DFT results

DFT-HSE06 run on diamond cubic Si, Al at a substitutional site complexed with Al at a substitutional site, charge -1, spin 1/2, about D3d symmetry, nucleus: Si with 4 Si at 2.35 to 2.36 Å, 3.74 Å from the atom with the most spin, mean of 6 alike (remark: the isotropic part lacks core polarization) finished: isotropic ²⁹Si hyperfine coupling a = -16.7 MHz, axial ²⁹Si hyperfine coupling b (A∥ = a + 2b) = -3.44 MHz
r²SCAN on HSE06 geometries run on β-N₄Si₃ [No. 176], Au dopant on a Si site, charge -2, spin 1/2, about C1 symmetry, nucleus: Si with 4 N at 1.66 to 1.75 Å, 3.17 Å from the atom with the most spin (remark: the isotropic part lacks core polarization) finished: isotropic ²⁹Si hyperfine coupling a = 13.4 MHz, axial ²⁹Si hyperfine coupling b (A∥ = a + 2b) = -1.21 MHz
DD-PBE0 on HSE06 geometries run on 4H-CSi [No. 186], Cr dopant on a Si site, 4H polytype, charge -1, spin 3/2, on the quasi-cubic site of Si, about Cs symmetry, nucleus: Si with 4 C at 1.85 to 1.91 Å, 3.12 Å from the atom with the most spin, mean of 2 alike (remark: the isotropic part lacks core polarization) finished: isotropic ²⁹Si hyperfine coupling a = -10.2 MHz, axial ²⁹Si hyperfine coupling b (A∥ = a + 2b) = -0.69 MHz